Calculated properties

* alpha-quartz SiO2 in P3221, As on Si's site next to C on Si's site, charge 0, spin 1/2, about C1 symmetry, nucleus: O with 1 C at 1.38 Å and 1 As at 1.90 Å, 1.9 Å from the atom with the most spin: DD-PBE0 on HSE06 geometries (remark: this charge is never the stable one) ¹⁷O isotropic hyperfine coupling constant -112 MHz, ¹⁷O axial hyperfine parameter b with A∥ = a + 2b -50.1 MHz, C<sub>Q</sub>(¹⁷O) -9.77 MHz, ∫(ρ↑ − ρ↓) dV over the atom's Voronoi cell 0.267 electrons
* monoclinic GaInO<sub>4</sub>Zn in P2/m, No. 10, Sn-on-In substitution adjacent to a Ga vacancy (Sn<sub>In</sub>–V<sub>Ga</sub>), Ga and Zn ordered in rows, charge -1, spin 1/2, on the In site with 6 O at a mean 2.19 Å, about C1 symmetry, nucleus: O with 2 Zn at 1.97 to 1.98 Å and 1 Ga at 2.14 Å, with the most spin: HSE06 ¹⁷O isotropic hyperfine coupling constant -50.2 MHz, ¹⁷O axial hyperfine parameter b with A∥ = a + 2b -129 MHz, C<sub>Q</sub>(¹⁷O) -14.4 MHz, η<sub>Q</sub> 0.05, ∫(ρ↑ − ρ↓) dV over the atom's Voronoi cell 0.881 electrons, local s-channel spin population (PAW-sphere projection) 0.013 electrons
* tetragonal O<sub>3</sub>SrTi, oxygen–titanium divacancy (V<sub>O</sub>–V<sub>Ti</sub>), charge -1, spin 1/2, on the O site with 4 Sr and 2 Ti at a mean 2.49 Å, about C1 symmetry, nucleus: O with 1 Ti at 2.00 Å and 4 Sr at 2.49 to 3.06 Å, with the most spin: DD-PBE0 on HSE06 geometries (remark: this charge is never the stable one; some of the distortion may be the host's own) ¹⁷O isotropic hyperfine coupling constant -31.6 MHz, ¹⁷O axial hyperfine parameter b with A∥ = a + 2b -109 MHz, C<sub>Q</sub>(¹⁷O) -12.6 MHz, ∫(ρ↑ − ρ↓) dV over the atom's Voronoi cell 0.729 electrons
* wurtzite OZn, Cu-on-Zn substitution adjacent to a Zn vacancy (Cu<sub>Zn</sub>–V<sub>Zn</sub>), charge +1, spin 2, about C1 symmetry, nucleus: O with 1 Cu at 1.82 Å and 2 Zn at 1.95 Å, 1.82 Å from the atom with the most spin: PBEsol on HSE06 geometries (remark: the ground state is unsure; sensitive to the k-mesh) ¹⁷O isotropic hyperfine coupling constant -6.58 MHz, ¹⁷O axial hyperfine parameter b with A∥ = a + 2b -6.75 MHz, C<sub>Q</sub>(¹⁷O) -2.96 MHz, ∫(ρ↑ − ρ↓) dV over the atom's Voronoi cell 0.424 electrons
* HfZrO4 in Pc, N on O's site, polar orthorhombic phase, Hf and Zr in alternate (001) planes, charge +2, spin 1/2, on the O site with 2 Hf and 1 Zr at a mean 2.11 Å, about C1 symmetry, nucleus: O with 2 Zr at 2.05 to 2.16 Å and 1 Hf at 2.10 Å, 2.57 Å from the atom with the most spin: HSE06 ¹⁷O isotropic hyperfine coupling constant -9.87 MHz, ¹⁷O axial hyperfine parameter b with A∥ = a + 2b -5.54 MHz, C<sub>Q</sub>(¹⁷O) 1.77 MHz, η<sub>Q</sub> 0.16, ∫(ρ↑ − ρ↓) dV over the atom's Voronoi cell 0.032 electrons, local s-channel spin population (PAW-sphere projection) 0.001 electrons
* corundum (Al<sub>2</sub>O<sub>3</sub>), Mg-on-Al substitution (Mg<sub>Al</sub>), charge 0, spin 1/2, about C1 symmetry, nucleus: O with 4 Al at 1.88 to 2.04 Å, 2.46 Å from the atom with the most spin: DD-PBE0 on HSE06 geometries ¹⁷O isotropic hyperfine coupling constant -24.0 MHz, ¹⁷O axial hyperfine parameter b with A∥ = a + 2b -26.5 MHz, C<sub>Q</sub>(¹⁷O) -1.09 MHz, ∫(ρ↑ − ρ↓) dV over the atom's Voronoi cell 0.150 electrons
* rutile GeO<sub>2</sub>, N-on-O substitution (N<sub>O</sub>), charge 0, spin 1/2, about C2v symmetry, nucleus: O with 3 Ge at 1.88 to 1.90 Å, 2.47 Å from the atom with the most spin: HSE06 ¹⁷O isotropic hyperfine coupling constant 5.46 MHz, ¹⁷O axial hyperfine parameter b with A∥ = a + 2b -1.23 MHz, C<sub>Q</sub>(¹⁷O) 7.63 MHz, η<sub>Q</sub> 0.07, ∫(ρ↑ − ρ↓) dV over the atom's Voronoi cell 0.001 electrons, local s-channel spin population (PAW-sphere projection) -0.001 electrons
* m-HfO<sub>2</sub>, S-on-O substitution (S<sub>O</sub>), charge +1, spin 1/2, on the O site with 3 Hf at a mean 2.08 Å, about C1 symmetry, nucleus: O with 4 Hf at 2.13 to 2.29 Å, 2.92 Å from the atom with the most spin: r2SCAN on HSE06 geometries (remark: this charge is never the stable one; in a test radical the isotropic part was over 25% off the all-electron value) ¹⁷O isotropic hyperfine coupling constant -7.17 MHz, ¹⁷O axial hyperfine parameter b with A∥ = a + 2b -2.69 MHz
* anatase O<sub>2</sub>Ti in I4<sub>1</sub>/amd, No. 141, Ti vacancy (V<sub>Ti</sub>), charge -3, spin 1/2, about C2v symmetry, nucleus: O with 2 Ti at 1.98 Å, with the most spin: HSE06 (remark: this charge is never the stable one) ¹⁷O isotropic hyperfine coupling constant -46.2 MHz, ¹⁷O axial hyperfine parameter b with A∥ = a + 2b -129 MHz, C<sub>Q</sub>(¹⁷O) -15.0 MHz, η<sub>Q</sub> 0.35, ∫(ρ↑ − ρ↓) dV over the atom's Voronoi cell 0.890 electrons, local s-channel spin population (PAW-sphere projection) 0.012 electrons
* rutile O<sub>2</sub>Sn in P4<sub>2</sub>/mnm, No. 136, N-on-O substitution (N<sub>O</sub>), charge +1, spin 1, about Cs symmetry, nucleus: O with 3 Sn at 2.07 to 2.08 Å, 2.73 Å from the atom with the most spin, mean of 2 alike: r2SCAN on HSE06 geometries (remark: this charge is never the stable one; in a test radical the isotropic part was over 25% off the all-electron value) ¹⁷O isotropic hyperfine coupling constant -6.31 MHz, ¹⁷O axial hyperfine parameter b with A∥ = a + 2b -7.09 MHz
* B1 MgO, C-on-O substitution (C<sub>O</sub>), charge +3, spin 1/2, about Cs symmetry, nucleus: O with 6 Mg at 1.99 to 2.15 Å, 3.94 Å from the atom with the most spin, mean of 2 alike: r2SCAN on HSE06 geometries (remark: this charge is never the stable one; in a test radical the isotropic part was over 25% off the all-electron value) ¹⁷O isotropic hyperfine coupling constant -1.15 MHz, ¹⁷O axial hyperfine parameter b with A∥ = a + 2b -0.49 MHz
* beta-Ga<sub>2</sub>O<sub>3</sub> in C2/m, No. 12, native O interstitial (O<sub>i</sub>), charge -1, spin 1/2, about Ci symmetry, nucleus: O with 3 Ga at 1.81 to 1.95 Å, 4.59 Å from the atom with the most spin, mean of 2 alike: PBEsol on HSE06 geometries (remark: this charge is never the stable one) ¹⁷O isotropic hyperfine coupling constant -10.6 MHz, ¹⁷O axial hyperfine parameter b with A∥ = a + 2b -2.63 MHz, C<sub>Q</sub>(¹⁷O) 6.38 MHz, ∫(ρ↑ − ρ↓) dV over the atom's Voronoi cell 0.016 electrons
* bixbyite In2O3 in Ia-3, Cu on In's site, charge +1, spin 3/2, on the In site with 6 O at a mean 2.18 Å, about C1 symmetry, nucleus: O with 1 Cu at 2.02 Å and 2 In at 2.26 to 2.37 Å, 2.02 Å from the atom with the most spin: HSE06 (remark: the ground state is unsure) ¹⁷O isotropic hyperfine coupling constant -27.7 MHz, ¹⁷O axial hyperfine parameter b with A∥ = a + 2b -35.6 MHz, C<sub>Q</sub>(¹⁷O) -12.5 MHz, η<sub>Q</sub> 0.32, ∫(ρ↑ − ρ↓) dV over the atom's Voronoi cell 0.864 electrons, local s-channel spin population (PAW-sphere projection) 0.016 electrons
* monoclinic O<sub>2</sub>Zr in P2<sub>1</sub>/c, No. 14, Sb-on-Zr substitution (Sb<sub>Zr</sub>), charge 0, spin 1/2, about C1 symmetry, nucleus: O with 3 Zr at 2.11 to 2.22 Å, 2.55 Å from the atom with the most spin: DD-PBE0 on HSE06 geometries (remark: this charge is never the stable one) ¹⁷O isotropic hyperfine coupling constant -18.1 MHz, ¹⁷O axial hyperfine parameter b with A∥ = a + 2b -6.38 MHz, ∫(ρ↑ − ρ↓) dV over the atom's Voronoi cell 0.045 electrons
* Si2N2O in Cmc21, vacancy of N, charge +2, spin 1/2, about C1 symmetry, nucleus: O with 2 Si at 1.59 to 1.65 Å, 1.59 Å from the atom with the most spin: HSE06 (remark: this charge is never the stable one) ¹⁷O isotropic hyperfine coupling constant -27.8 MHz, ¹⁷O axial hyperfine parameter b with A∥ = a + 2b -7.27 MHz, C<sub>Q</sub>(¹⁷O) -5.60 MHz, η<sub>Q</sub> 0.28, ∫(ρ↑ − ρ↓) dV over the atom's Voronoi cell 0.045 electrons, local s-channel spin population (PAW-sphere projection) 0.003 electrons